DFT results

Task: estimate the MACE-MPA-0 (machine-learned potential) result for monoclinic HfTiGe$_{2}$Si$_{2}$ (C2) ((001) biaxial strain, ε = -1.2%).
Answer: energy relative to the unstrained cell 4.195 meV/atom and mean in-plane stress, positive in tension -3.597 GPa

Q: What does rev-vdW-DF2 give for a sheet of SnSSe (-1.2% biaxial strain in its plane)?
A: The energy relative to the unstrained cell is 3.128 meV/atom and the mean in-plane stress, positive in tension is -1.027 N/m.

Q: What does DFT (LDA) give for B1 CaSe (+1.2% uniaxial strain parallel to [111])?
A: The energy relative to the unstrained cell is 0.867 meV/atom and the uniaxial stress, positive in tension is 0.947 GPa.

Task: estimate the MACE-MPA-0 (machine-learned potential) result for AgSeVO5 (Pbcm) (+1.5% biaxial strain in the (100) plane).
Answer: energy relative to the unstrained cell 2.299 meV/atom and mean in-plane stress, positive in tension 1.674 GPa